We ran PBEsol on r2SCAN+rVV10 geometries on a T-phase (P42/nmc) ZrO<sub>2</sub> (101) film with 6 layers of metal ions and vacuum on both sides (1 Ta on Zr sites and 1 N on O sites per 45 Å² cell, outermost cation layer, unterminated, Miller indices referred to a 3.6 × 3.6 × 5.2 Å cell) (remark: the same calculation in r2SCAN+rVV10 missed its lab check) and found that its tantalum segregation energy relative to the mid-slab position, negative values favorable is -0.275 eV per Ta.